Computed values

Formula, Symmetry, Method, Remark, Result
Ca2SnS3, P-3m1, optB88-vdW, -, hole mass (harmonic mean over directions) 0.401 m_e
Rb2LiTeH, P4/mmm, LDA, -, hole mass (harmonic mean over directions) 0.498 m_e
Sr3LaY3O9, R3, LDA, doubtful, hole mass (harmonic mean over directions) 2.057 m_e
CuAgGa2Br8, C2, HSE06, doubtful, hole mass (harmonic mean over directions) 4.153 m_e
Mg2Cd3HgSe6, P3m1, r²SCAN, -, hole mass (harmonic mean over directions) 0.289 m_e
Rb2LaBiTe3S, Pm, LDA, -, hole mass (harmonic mean over directions) 0.626 m_e; energy of mixing from Rb2LaBiTe4 and Rb2LaBiS4 in the P2/m structure 8.964 meV/atom
ScAs3Te6, R3m, TASK, -, hole mass (harmonic mean over directions) 0.296 m_e
RbLi2Sb, R-3m, r²SCAN, -, hole mass (harmonic mean over directions) 0.347 m_e